DFT results

Pt₃AuAl₈ (Pm3̄m, no. 221) was studied in MACE-MPA-0 (machine-learned potential), where its lowest optical phonon at the zone centre (negative if imaginary) equals 88.39 cm⁻¹.
Ca₄AuCu (I422, no. 97) ((001) in-plane biaxial strain of +2%, no out-of-plane cell relaxation) was studied in DFT-r2SCAN, where its lowest optical phonon at the zone centre (negative if imaginary) equals -45.60 cm⁻¹.
ReO3-type tungstia (sheared by +6.75% between the [001] and [110] axes) was studied in CHGNet 0.3.0 (machine-learned potential), where its lowest optical phonon at the zone centre (negative if imaginary) equals -172.7 cm⁻¹.
Ba₃Lu₂O₇ (I4/mmm, no. 139) (at a pressure of 12 GPa) was studied in PET-MAD-S 1.6 (machine-learned potential), where its lowest optical phonon at the zone centre (negative if imaginary) equals 61.55 cm⁻¹.